DFT results

HfO2: monoclinic HfO2 with 1 Ti added, and 1 Hf and 1 O removed, structure 7486c0; PBEsol; total energy change from the initial state: -0.45 eV